Ag6CrF12 in R-3, no. 148, (01-12) slab | r²SCAN | surface energy: 0.35 J/m2
Ni4Ta2O9 in P-3c1, no. 165 | PBEsol+DMFT at 600 K, paramagnetic | instantaneous local moment by DMFT: 1.911 μB | lasting local moment by DMFT: 1.87 μB | paramagnet's gap by DMFT: 3.8 eV